DFT results

Task: estimate the hybrid DFT (HSE06) result for VHf3N4 (space group Pm-3m) (remark: not the ground state; doubtful: it includes the strain energy of another functional's geometry).
Answer: HfN–VN mixing energy (Fm-3m endmembers as reference) -156.5 meV/atom